Simulation summary

| Formula | Case | Functional | Remark | d_min(Cl_ads–Co_surf) [Å] | max. Cl-Co bond length (adsorbate-substrate) [Å] | z coordinate relative to the highest non-hydrogen atom of the slab without adsorbate [Å] |
|---|---|---|---|---|---|---|
| pristine cobalt (0001) substrate | Cl atom (bonded to 3 Co of the surface; one of 2 alike) of reacted AlMeCl2 (split into CH3Al (on Co) and 2 × Cl (on Co)), coverage 1.19 per nm² | r2SCAN+rVV10 | other products may be lower | 2.33 | 2.34 | 1.9 |